First-principles data

r²SCAN+rVV10 gives C30H32N2O2S2Si2 (space group P-1) an elastic constant C44 of 2.5 GPa, an elastic constant C55 of 9.4 GPa, an elastic constant C66 of 5.2 GPa, an elastic constant C14 of 0.8 GPa, an elastic constant C15 of 6.7 GPa and an elastic constant C16 of -0.2 GPa.
DFT (r2SCAN) predicts that AlGa4Pd3Sr2 (space group P-4m2) has a spectral width of the indefinite-permittivity range of 0.00 eV and a ⟨ε_2^inter⟩ (800–2500 nm) of 37.